TiHf2NbC4 (space group P2/m), neutral C vacancy (next to 3 Hf, 2 Nb and 1 Ti), 32-atom cell / PBEsol / density of states within about 0.4 eV of the Fermi energy 0.241 states/eV per atom
CaPt2AlGe (calcium platinum aluminum germanide) (space group P4/nmm) / r2SCAN+SOC / density of states within about 0.4 eV of the Fermi energy 0.492 states/eV per atom
CaV3Sb4 (space group Fmmm), Nb substituting for V (site 1 of 2), 1 in 12 / PBEsol / density of states within about 0.4 eV of the Fermi energy 0.759 states/eV per atom
Ca2Rh3P (calcium rhodium phosphide) (space group R-3m), neutral vacant Ca site, 24-atom supercell / HSE06 / density of states within about 0.4 eV of the Fermi energy 0.344 states/eV per atom